Computed values

- LiEuCu2As2 (P-3m1): r2SCAN meta-GGA share of the equilibrium shape on {0001} 16 %
- ThAu2 (P6/mmm): r2SCAN meta-GGA share of the equilibrium shape on {0001} 2.8 %
- LiEuCu2P2 (P-3m1): r2SCAN meta-GGA share of the equilibrium shape on {0001} 16.6 %
- BaPt6B4 (P-3m1): r2SCAN meta-GGA share of the equilibrium shape on {0001} 5.5 %
- Ti3GaC2 MAX phase: r2SCAN meta-GGA share of the equilibrium shape on {0001} 20.6 %
- Nb3Se4 (P63/m): r2SCAN meta-GGA share of the equilibrium shape on {0001} 0.0 %